First-principles data

Calculations on ZrCp(NMe2)3 adsorbed on bare TiN(100) (molecular adsorption, coverage 0.86 nm⁻²) with vdW-DF2 yield a min. d(Zr–N), adsorbate Zr to surface N of 2.44 Å. Calculations on ZrCl4/β-Si3N4(0001) (clean surface) (molecular adsorption, coverage 0.67 nm⁻²) with r²SCAN+rVV10 (remark: the surface is metastable, as it has a lower form) yield a min. d(Zr–N), adsorbate Zr to surface N of 2.25 Å, a min. d(Cl–Si), adsorbate Cl to surface Si of 2.08 Å and a maximum adsorption-induced Zr–Cl bond length change of 0.405 Å.